First-principles data

- C$_{14}$H$_{13}$N$_{3}$O$_{7}$ [P$\bar{1}$]: r²SCAN+rVV10 shifted to the HSE06 gap photon energy hν at the 1 per micron onset of direct absorption 3.02 eV, calculated absorption onset relative to the band gap 0.03 eV, photon energy hν at the 10 per micron onset of direct absorption 3.03 eV, 589 nm absorption coefficient due to k-conserving transitions 0.00 per μm, ideal solar cell efficiency for a 0.5 μm thick absorber with direct absorption only 4.3 %
- rubidium sodium zinc bromide RbNaZn$_{2}$Br$_{6}$ [C2/c]: r²SCAN+rVV10 shifted to the HSE06 gap photon energy hν at the 1 per micron onset of direct absorption 4.75 eV, calculated absorption onset relative to the band gap 0.07 eV, photon energy hν at the 10 per micron onset of direct absorption 5.50 eV, 589 nm absorption coefficient due to k-conserving transitions 0.00 per μm, ideal solar cell efficiency for a 0.5 μm thick absorber with direct absorption only 0.0 %
- Y$_{4}$(Te$_{4}$O$_{10}$)(SO$_{4}$)$_{4}$ [P$\bar{1}$]: r²SCAN shifted to the HSE06 gap photon energy hν at the 1 per micron onset of direct absorption 5.25 eV, calculated absorption onset relative to the band gap 0.11 eV, photon energy hν at the 10 per micron onset of direct absorption 5.40 eV, 589 nm absorption coefficient due to k-conserving transitions 0.00 per μm, ideal solar cell efficiency for a 0.5 μm thick absorber with direct absorption only 0.0 %
- RbNa$_{2}$BS$_{3}$ [Pmmn]: r²SCAN+rVV10 shifted to the HSE06 gap photon energy hν at the 1 per micron onset of direct absorption 4.34 eV, calculated absorption onset relative to the band gap 0.83 eV, photon energy hν at the 10 per micron onset of direct absorption 4.58 eV, 589 nm absorption coefficient due to k-conserving transitions 0.00 per μm, ideal solar cell efficiency for a 0.5 μm thick absorber with direct absorption only 0.1 %